{"formula": "a free-standing (010) film of 4 cation layers cut from antipolar orthorhombic (Pbca) ZrO2", "case": "indexed on a 10.1 × 5.3 × 5.1 Å cell, bare", "xc": "r2SCAN+rVV10", "remark": "not checked against measurements", "surface stress along the 5.08 Å cell edge (tensile positive) [N/m]": -2.21, "surface stress f⊥ (perpendicular to the 5.08 Å cell edge, positive for tension) [N/m]": -4.42, "magnitude of the surface shear stress along the 5.08 Å cell edge [N/m]": 0.00}